Relaxed structures from a DFT study of Zn on Ga's site at the Ga core of the 30° Shockley partial in GaSb (F-43m)

They can include metastable forms and reference structures, such as a clean host or a free molecule. Learned potentials proposed many of the starting structures, and made any amorphous part.

The defect in the perfect supercell (Ga287Sb288Zn, charge -1), relaxed in r2SCAN:
576
Lattice="22.5373 -21.2484 0 22.5373 21.2484 0 0 0 17.3492" pbc="T T T"
Sb 22.535 -18.593 0
Ga 25.038 -17.707 0.001
Sb 17.529 -15.05 0
Sb 25.04 -15.051 0.001
Ga 20.032 -14.164 0
Ga 27.544 -14.165 0.001
Sb 12.521 -11.51 0
Sb 20.033 -11.508 0
Sb 27.546 -11.51 0.001
Ga 15.024 -10.624 0
Ga 22.538 -10.623 0
Sb 15.025 -7.968 0
Sb 22.537 -7.967 0
Sb 30.047 -7.968 0.004
Ga 10.015 -7.082 0
Ga 17.529 -7.082 0
Ga 25.042 -7.083 0
Sb 10.016 -4.426 0
Sb 17.529 -4.426 0
Sb 25.045 -4.427 0
Ga 5.004 -3.541 0
Ga 12.52 -3.539 0
Ga 20.034 -3.54 0
Sb 5.006 -0.885 0
Sb 12.521 -0.884 0
Sb 20.035 -0.885 0
Sb 27.549 -0.888 -0.001
Sb 35.056 -0.886 0.004
Sb 42.567 -0.889 0
Ga 7.51 0.002 0
Ga 15.025 0.004 0
Ga 22.54 0 -0.001
Sb 7.512 2.658 0
Sb 15.025 2.658 -0.001
Sb 22.538 2.656 0
Sb 30.052 2.653 -0.001
Sb 37.562 2.654 0.001
Ga 10.016 3.546 0
Ga 17.53 3.546 -0.001
Ga 25.043 3.541 0
Ga 32.555 3.54 0
Ga 40.065 3.541 0
Sb 10.019 6.201 -0.001
Sb 17.528 6.2 -0.002
Sb 25.042 6.197 0
Sb 32.554 6.197 0
Ga 12.522 7.099 -0.001
Ga 20.032 7.088 0
Ga 27.546 7.082 0
Ga 35.058 7.082 0
Sb 27.545 9.739 0
Ga 22.533 10.625 0
Ga 30.049 10.624 0
Ga 15.034 10.655 0.011
Sb 22.534 13.281 -0.001
Sb 30.049 13.281 0
Ga 17.502 14.146 0.011
Ga 25.037 14.165 0
Sb 25.038 16.821 0
Ga 20.017 17.7 -0.001
Ga 22.531 21.246 0
Ga 36.338 -7.104 2.148
Ga 21.282 -17.707 2.169
Sb 21.284 -15.05 2.169
Sb 28.799 -15.05 2.169
Ga 16.276 -14.165 2.169
Ga 23.788 -14.165 2.169
Sb 16.277 -11.508 2.169
Sb 23.789 -11.509 2.169
Sb 31.307 -11.506 2.166
Ga 11.268 -10.624 2.169
Ga 18.781 -10.622 2.169
Ga 26.294 -10.624 2.169
Sb 11.268 -7.968 2.169
Sb 18.781 -7.966 2.169
Sb 26.291 -7.969 2.171
Sb 33.816 -7.963 2.154
Ga 13.772 -7.082 2.168
Ga 21.286 -7.082 2.169
Ga 28.797 -7.086 2.169
Sb 6.259 -4.426 2.168
Sb 13.772 -4.426 2.169
Sb 21.287 -4.426 2.168
Sb 28.804 -4.429 2.167
Sb 36.307 -4.439 2.155
Ga 38.809 -3.552 2.16
Ga 8.762 -3.54 2.169
Ga 16.277 -3.539 2.169
Ga 23.792 -3.542 2.168
Ga 31.314 -3.55 2.158
Sb 1.25 -0.886 2.168
Sb 8.764 -0.884 2.169
Sb 16.277 -0.884 2.168
Sb 23.792 -0.886 2.168
Sb 31.306 -0.891 2.167
Sb 38.812 -0.892 2.167
Ga 3.753 0 2.169
Ga 11.268 0.002 2.169
Ga 18.782 0.002 2.168
Ga 26.298 -0.002 2.167
Ga 33.809 0.001 2.169
Ga 41.313 -0.004 2.168
Sb 3.755 2.656 2.169
Sb 11.269 2.657 2.168
Sb 18.782 2.657 2.168
Sb 26.296 2.654 2.168
Sb 33.805 2.657 2.171
Sb 41.316 2.654 2.169
Ga 6.259 3.543 2.169
Ga 13.773 3.546 2.168
Ga 21.287 3.543 2.168
Ga 28.801 3.539 2.168
Ga 36.31 3.54 2.169
Sb 13.773 6.2 2.166
Sb 21.285 6.199 2.168
Sb 28.799 6.196 2.169
Sb 36.31 6.197 2.169
Ga 8.766 7.088 2.167
Ga 16.28 7.083 2.172
Ga 23.789 7.083 2.169
Ga 31.302 7.082 2.169
Sb 16.278 9.733 2.168
Sb 23.788 9.739 2.168
Sb 31.302 9.739 2.169
Ga 11.277 10.631 2.159
Ga 18.779 10.626 2.17
Ga 26.292 10.624 2.169
Sb 18.787 13.281 2.168
Sb 26.293 13.28 2.168
Ga 21.286 14.163 2.172
Ga 28.796 14.166 2.169
Sb 21.281 16.82 2.166
Ga 23.784 17.706 2.168
Sb 22.535 -18.593 4.338
Ga 25.039 -17.707 4.338
Sb 17.528 -15.051 4.338
Sb 25.041 -15.051 4.338
Ga 20.032 -14.164 4.338
Ga 27.546 -14.165 4.337
Sb 12.521 -11.509 4.338
Sb 20.032 -11.508 4.338
Sb 27.548 -11.509 4.338
Ga 15.024 -10.623 4.337
Ga 22.537 -10.623 4.338
Ga 30.055 -10.623 4.335
Sb 15.024 -7.967 4.338
Sb 22.537 -7.967 4.338
Sb 30.056 -7.968 4.335
Ga 10.015 -7.082 4.337
Ga 17.528 -7.081 4.337
Ga 25.042 -7.084 4.339
Ga 32.567 -7.089 4.326
Sb 10.015 -4.426 4.337
Sb 17.529 -4.425 4.338
Sb 25.045 -4.427 4.337
Sb 32.559 -4.432 4.333
Sb 40.063 -4.43 4.334
Ga 35.067 -3.552 4.326
Ga 5.005 -3.541 4.337
Ga 12.519 -3.54 4.337
Ga 20.035 -3.54 4.337
Ga 27.552 -3.545 4.335
Sb 5.007 -0.885 4.338
Sb 12.521 -0.884 4.337
Sb 20.035 -0.885 4.337
Sb 27.549 -0.888 4.337
Sb 35.059 -0.892 4.335
Sb 42.568 -0.887 4.337
Ga 7.511 0.002 4.338
Ga 15.025 0.003 4.337
Ga 22.54 0 4.337
Ga 30.055 -0.005 4.335
Ga 37.562 -0.005 4.335
Sb 7.512 2.657 4.337
Sb 15.025 2.658 4.337
Sb 22.539 2.656 4.337
Sb 30.052 2.652 4.337
Sb 37.562 2.653 4.338
Ga 10.017 3.545 4.337
Ga 17.531 3.541 4.338
Ga 25.044 3.54 4.337
Ga 32.555 3.541 4.339
Ga 40.064 3.541 4.337
Sb 10.018 6.2 4.337
Sb 17.531 6.194 4.339
Sb 25.043 6.196 4.337
Sb 32.554 6.198 4.338
Ga 12.523 7.088 4.336
Ga 20.034 7.084 4.338
Ga 27.547 7.081 4.338
Ga 35.058 7.083 4.338
Sb 12.522 9.742 4.333
Sb 20.034 9.739 4.337
Sb 27.546 9.738 4.337
Ga 15.029 10.626 4.335
Ga 22.537 10.624 4.338
Ga 30.049 10.624 4.337
Sb 15.024 13.28 4.338
Sb 22.541 13.28 4.339
Sb 30.049 13.28 4.337
Ga 17.529 14.161 4.335
Ga 25.043 14.165 4.339
Sb 25.039 16.821 4.337
Ga 20.028 17.703 4.336
Ga 22.533 21.247 4.337
Ga 21.282 -17.707 6.506
Sb 21.284 -15.051 6.506
Sb 28.799 -15.05 6.506
Ga 16.276 -14.165 6.506
Ga 23.788 -14.165 6.506
Sb 16.276 -11.508 6.506
Sb 23.79 -11.509 6.506
Sb 31.305 -11.508 6.506
Ga 11.268 -10.623 6.506
Ga 18.78 -10.622 6.506
Ga 26.295 -10.625 6.506
Sb 11.268 -7.967 6.506
Sb 18.779 -7.966 6.506
Sb 26.297 -7.969 6.506
Sb 33.808 -7.967 6.505
Ga 13.771 -7.081 6.506
Ga 21.284 -7.082 6.506
Ga 28.805 -7.086 6.505
Ga 36.317 -7.088 6.505
Sb 6.259 -4.427 6.506
Sb 13.772 -4.425 6.506
Sb 21.287 -4.426 6.506
Sb 28.803 -4.429 6.505
Sb 36.309 -4.43 6.505
Ga 8.762 -3.54 6.506
Ga 16.276 -3.539 6.506
Ga 23.793 -3.542 6.506
Ga 31.311 -3.549 6.504
Ga 38.814 -3.548 6.506
Sb 1.25 -0.886 6.506
Sb 8.764 -0.885 6.506
Sb 16.277 -0.883 6.506
Sb 23.792 -0.886 6.506
Sb 31.305 -0.891 6.505
Sb 38.812 -0.89 6.506
Ga 3.753 0 6.506
Ga 11.268 0.003 6.506
Ga 18.783 0 6.506
Ga 26.298 -0.003 6.505
Ga 33.811 -0.006 6.505
Ga 41.315 -0.003 6.506
Sb 3.755 2.656 6.506
Sb 11.269 2.658 6.506
Sb 18.784 2.654 6.506
Sb 26.296 2.654 6.506
Sb 33.807 2.652 6.506
Sb 41.316 2.654 6.506
Ga 6.259 3.543 6.506
Ga 13.774 3.545 6.506
Ga 21.288 3.542 6.506
Ga 28.801 3.538 6.506
Ga 36.31 3.539 6.506
Sb 13.773 6.2 6.506
Sb 21.287 6.197 6.506
Sb 28.799 6.195 6.506
Sb 36.31 6.197 6.506
Ga 8.767 7.086 6.506
Ga 16.278 7.084 6.506
Ga 23.791 7.082 6.506
Ga 31.302 7.085 6.506
Sb 16.276 9.738 6.506
Sb 23.791 9.738 6.506
Sb 31.301 9.74 6.506
Ga 11.275 10.625 6.506
Ga 18.78 10.625 6.505
Ga 26.294 10.623 6.507
Sb 18.782 13.281 6.506
Sb 26.296 13.279 6.507
Ga 21.285 14.165 6.506
Ga 28.798 14.165 6.506
Sb 21.282 16.821 6.506
Ga 23.786 17.705 6.506
Sb 22.535 -18.593 8.675
Ga 25.039 -17.707 8.675
Sb 17.528 -15.051 8.675
Sb 25.041 -15.051 8.675
Ga 20.031 -14.165 8.675
Ga 27.546 -14.165 8.675
Sb 12.52 -11.508 8.675
Sb 20.032 -11.508 8.675
Sb 27.548 -11.509 8.675
Ga 15.024 -10.622 8.675
Ga 22.537 -10.624 8.674
Ga 30.054 -10.624 8.677
Sb 15.024 -7.966 8.675
Sb 22.536 -7.968 8.674
Sb 30.055 -7.968 8.676
Ga 10.016 -7.082 8.675
Ga 17.528 -7.08 8.675
Ga 25.041 -7.084 8.673
Ga 32.565 -7.089 8.683
Sb 10.015 -4.426 8.675
Sb 17.529 -4.424 8.675
Sb 25.045 -4.428 8.675
Sb 32.559 -4.431 8.676
Sb 40.062 -4.429 8.678
Ga 35.066 -3.551 8.683
Ga 5.005 -3.542 8.675
Ga 12.519 -3.539 8.675
Ga 20.035 -3.54 8.675
Ga 27.552 -3.545 8.675
Sb 5.007 -0.885 8.675
Sb 12.52 -0.884 8.675
Sb 20.035 -0.884 8.675
Sb 27.549 -0.888 8.674
Sb 35.058 -0.891 8.676
Sb 42.567 -0.887 8.675
Ga 7.51 0.001 8.675
Ga 15.025 0.003 8.675
Ga 22.54 0 8.675
Ga 30.055 -0.005 8.675
Ga 37.562 -0.005 8.677
Sb 7.512 2.657 8.675
Sb 15.025 2.658 8.676
Sb 22.539 2.656 8.675
Sb 30.052 2.652 8.675
Sb 37.561 2.653 8.675
Ga 10.017 3.545 8.675
Ga 17.531 3.541 8.674
Ga 25.044 3.54 8.675
Ga 32.555 3.542 8.673
Ga 40.064 3.541 8.675
Sb 10.018 6.2 8.676
Sb 17.531 6.195 8.673
Sb 25.043 6.196 8.675
Sb 32.554 6.198 8.674
Ga 12.523 7.088 8.676
Ga 20.034 7.084 8.674
Ga 27.547 7.081 8.675
Ga 35.058 7.084 8.675
Sb 12.522 9.742 8.678
Sb 20.034 9.739 8.674
Sb 27.546 9.737 8.675
Ga 15.029 10.626 8.676
Ga 22.537 10.624 8.674
Ga 30.049 10.625 8.675
Sb 15.023 13.281 8.673
Sb 22.541 13.28 8.673
Sb 30.049 13.28 8.676
Ga 17.528 14.161 8.676
Ga 25.042 14.165 8.674
Sb 25.039 16.821 8.676
Ga 20.028 17.703 8.676
Ga 22.533 21.247 8.675
Ga 21.282 -17.708 10.844
Sb 21.283 -15.051 10.843
Sb 28.799 -15.05 10.844
Ga 16.276 -14.165 10.843
Ga 23.788 -14.165 10.843
Sb 16.276 -11.508 10.843
Sb 23.788 -11.51 10.843
Sb 31.307 -11.506 10.846
Ga 11.268 -10.624 10.844
Ga 18.78 -10.622 10.843
Ga 26.293 -10.625 10.843
Sb 11.268 -7.968 10.844
Sb 18.78 -7.966 10.843
Sb 26.29 -7.969 10.841
Ga 13.772 -7.081 10.844
Ga 21.285 -7.082 10.843
Ga 28.795 -7.086 10.842
Sb 6.258 -4.426 10.844
Sb 13.772 -4.425 10.844
Sb 21.287 -4.426 10.843
Sb 28.803 -4.429 10.843
Ga 8.762 -3.54 10.844
Ga 16.276 -3.539 10.844
Ga 23.792 -3.543 10.843
Sb 1.249 -0.886 10.844
Sb 8.764 -0.884 10.844
Sb 16.277 -0.883 10.844
Sb 23.792 -0.886 10.843
Sb 31.306 -0.891 10.844
Sb 38.811 -0.892 10.846
Ga 3.753 0 10.843
Ga 11.268 0.003 10.844
Ga 18.782 0.002 10.844
Ga 26.298 -0.003 10.843
Ga 33.809 0.002 10.843
Ga 41.313 -0.004 10.845
Sb 3.755 2.656 10.844
Sb 11.269 2.658 10.844
Sb 18.782 2.658 10.844
Sb 26.296 2.654 10.844
Sb 33.805 2.658 10.841
Sb 41.316 2.654 10.843
Ga 6.259 3.543 10.844
Ga 13.773 3.547 10.845
Ga 21.287 3.543 10.843
Ga 28.801 3.539 10.843
Ga 36.31 3.541 10.844
Sb 13.773 6.201 10.846
Sb 21.285 6.198 10.844
Sb 28.799 6.196 10.844
Sb 36.31 6.197 10.843
Ga 8.766 7.088 10.845
Ga 16.28 7.082 10.841
Ga 23.79 7.083 10.843
Ga 31.302 7.083 10.844
Sb 16.278 9.733 10.843
Sb 23.789 9.739 10.844
Sb 31.302 9.739 10.844
Ga 18.779 10.626 10.841
Ga 26.292 10.624 10.844
Sb 18.787 13.281 10.843
Sb 26.292 13.28 10.845
Ga 21.286 14.163 10.841
Ga 28.795 14.166 10.844
Sb 21.281 16.82 10.846
Ga 23.783 17.705 10.844
Sb 33.814 -7.962 10.855
Ga 36.336 -7.102 10.862
Sb 36.306 -4.438 10.855
Ga 38.807 -3.552 10.852
Ga 31.313 -3.55 10.852
Ga 11.276 10.632 10.852
Sb 22.534 -18.594 13.012
Ga 25.038 -17.708 13.012
Sb 17.528 -15.05 13.012
Sb 25.04 -15.052 13.012
Ga 20.032 -14.164 13.012
Ga 27.544 -14.165 13.011
Sb 12.521 -11.51 13.012
Sb 20.033 -11.508 13.012
Sb 27.545 -11.51 13.011
Ga 15.024 -10.623 13.012
Ga 22.537 -10.623 13.012
Ga 30.05 -10.623 13.014
Sb 15.024 -7.967 13.012
Sb 22.537 -7.968 13.012
Sb 30.046 -7.968 13.007
Ga 10.015 -7.082 13.012
Ga 17.528 -7.081 13.012
Ga 25.042 -7.084 13.012
Ga 32.557 -7.102 13.04
Sb 10.016 -4.426 13.012
Sb 17.529 -4.425 13.012
Sb 25.044 -4.428 13.012
Sb 32.568 -4.438 13.013
Sb 40.056 -4.437 13.021
Ga 5.004 -3.541 13.012
Ga 12.52 -3.539 13.012
Ga 20.034 -3.54 13.012
Ga 27.552 -3.546 13.013
Ga 35.077 -3.541 13.041
Sb 5.006 -0.885 13.012
Sb 12.521 -0.884 13.012
Sb 20.035 -0.885 13.012
Sb 27.549 -0.889 13.012
Sb 35.056 -0.885 13.008
Sb 42.566 -0.889 13.013
Ga 7.51 0.002 13.012
Ga 15.025 0.004 13.012
Ga 22.54 0 13.012
Ga 30.056 -0.005 13.013
Ga 37.56 -0.003 13.015
Sb 7.512 2.658 13.012
Sb 15.025 2.659 13.013
Sb 22.539 2.656 13.012
Sb 30.052 2.653 13.012
Sb 37.562 2.655 13.011
Ga 10.017 3.547 13.012
Ga 17.53 3.546 13.013
Ga 25.043 3.541 13.012
Ga 32.555 3.541 13.012
Ga 40.065 3.541 13.012
Sb 10.019 6.201 13.013
Sb 17.528 6.2 13.014
Sb 25.042 6.197 13.012
Sb 32.554 6.197 13.012
Ga 12.523 7.099 13.014
Ga 20.032 7.088 13.012
Ga 27.546 7.082 13.012
Ga 35.058 7.082 13.012
Sb 20.029 9.742 13.013
Sb 27.545 9.738 13.012
Sb 12.527 9.751 13.021
Ga 22.533 10.625 13.012
Ga 30.049 10.625 13.012
Ga 15.033 10.656 12.999
Sb 15.008 13.291 13.044
Sb 22.534 13.281 13.014
Sb 30.049 13.281 13.012
Ga 17.502 14.148 12.999
Ga 25.037 14.165 13.013
Sb 25.038 16.821 13.013
Ga 20.017 17.7 13.014
Ga 22.531 21.246 13.012
Ga 21.284 -17.704 15.181
Sb 28.794 -15.054 15.181
Sb 21.285 -15.048 15.181
Ga 16.276 -14.166 15.181
Ga 23.789 -14.164 15.181
Sb 16.277 -11.509 15.181
Sb 23.79 -11.508 15.181
Sb 31.301 -11.516 15.18
Ga 11.268 -10.624 15.181
Ga 18.78 -10.623 15.181
Ga 26.295 -10.623 15.181
Ga 33.791 -10.593 15.18
Sb 11.268 -7.968 15.181
Sb 18.781 -7.967 15.181
Sb 26.294 -7.968 15.18
Sb 33.841 -7.957 15.179
Ga 13.772 -7.082 15.181
Ga 21.285 -7.082 15.181
Ga 28.801 -7.087 15.18
Zn 36.31 -7.086 15.181
Sb 36.31 -4.468 15.18
Sb 6.259 -4.426 15.181
Sb 13.773 -4.426 15.181
Sb 21.286 -4.427 15.18
Sb 28.805 -4.43 15.18
Ga 31.316 -3.552 15.179
Ga 8.763 -3.539 15.181
Ga 16.277 -3.539 15.181
Ga 23.792 -3.542 15.18
Ga 38.778 -3.541 15.18
Sb 1.248 -0.888 15.181
Sb 8.764 -0.884 15.181
Sb 16.277 -0.884 15.181
Sb 23.792 -0.886 15.18
Sb 31.307 -0.892 15.18
Sb 38.818 -0.885 15.18
Ga 3.751 -0.001 15.181
Ga 11.268 0.004 15.181
Ga 18.782 0.002 15.18
Ga 26.298 -0.002 15.18
Ga 33.811 -0.003 15.18
Ga 41.316 0.003 15.181
Sb 3.753 2.655 15.181
Sb 11.269 2.659 15.181
Sb 18.782 2.657 15.181
Sb 26.295 2.654 15.18
Sb 33.806 2.654 15.181
Sb 41.319 2.659 15.181
Ga 6.257 3.54 15.181
Ga 13.773 3.55 15.181
Ga 21.286 3.544 15.18
Ga 28.8 3.54 15.18
Ga 36.31 3.538 15.181
Sb 13.774 6.203 15.181
Sb 21.285 6.199 15.18
Sb 28.798 6.196 15.181
Sb 36.31 6.196 15.181
Ga 8.761 7.082 15.181
Ga 16.276 7.099 15.181
Ga 23.789 7.084 15.181
Ga 31.302 7.083 15.181
Sb 23.788 9.74 15.181
Sb 31.301 9.739 15.181
Sb 16.266 9.75 15.18
Ga 18.77 10.631 15.18
Ga 26.292 10.624 15.181
Sb 18.767 13.286 15.18
Sb 26.293 13.28 15.181
Ga 21.27 14.161 15.181
Ga 28.796 14.166 15.181
Sb 21.279 16.819 15.181
Ga 23.78 17.704 15.181
Ga 30.051 -10.623 17.346
Ga 32.558 -7.102 17.318
Sb 32.568 -4.438 17.345
Sb 40.056 -4.438 17.339
Ga 27.552 -3.545 17.347
Ga 35.077 -3.542 17.318
Ga 30.055 -0.005 17.347
Ga 37.56 -0.003 17.346
Sb 20.029 9.742 17.347
Sb 12.528 9.751 17.339
Sb 15.009 13.291 17.316
